formula & space group & method & result \\
\hline
orthorhombic BaNiGe & Pnma & r2SCAN & mass per unit volume 5.88 g/cm^3; energy above the convex hull of competing phases -41 meV atom⁻¹; cohesion energy 4.06 eV per atom; DOS at E$_{F}$ 0.65 per eV per atom \\
Al2SnTe & I-42d & r²SCAN+rVV10 & mass per unit volume 4.15 g/cm^3; energy above the convex hull of competing phases 84 meV atom⁻¹; cohesion energy 3.49 eV per atom \\
tetragonal hafnium germanate (HfGeO$_{4}$) & I4$_{1}$/amd & r2SCAN & mass per unit volume 7.52 g/cm^3; energy above the convex hull of competing phases 20 meV atom⁻¹; cohesion energy 6.41 eV per atom \\
tetragonal V$_{4}$MoMn & P4/mmm & r2SCAN & mass per unit volume 7.32 g/cm^3; energy above the convex hull of competing phases 28 meV atom⁻¹; cohesion energy 4.69 eV per atom; DOS at E$_{F}$ 0.91 per eV per atom \\
orthorhombic In$_{2}$Ti$_{2}$O$_{7}$ & Pnma & r2SCAN & mass per unit volume 5.90 g/cm^3; energy above the convex hull of competing phases 71 meV atom⁻¹; cohesion energy 5.68 eV per atom \\
orthorhombic Ca$_{2}$SiSe$_{4}$ & Pnma & r²SCAN+rVV10 & mass per unit volume 3.61 g/cm^3; energy above the convex hull of competing phases 8 meV atom⁻¹; cohesion energy 4.41 eV per atom \\
Pt15GaSi24 & P3m1 & r2SCAN & mass per unit volume 9.51 g/cm^3; energy above the convex hull of competing phases 51 meV atom⁻¹; cohesion energy 5.48 eV per atom; DOS at E$_{F}$ 0.23 per eV per atom \\
monoclinic Ga$_{5}$As$_{3}$Te$_{3}$ & Pc & r2SCAN & mass per unit volume 5.43 g/cm^3; energy above the convex hull of competing phases 14 meV atom⁻¹; cohesion energy 3.10 eV per atom \\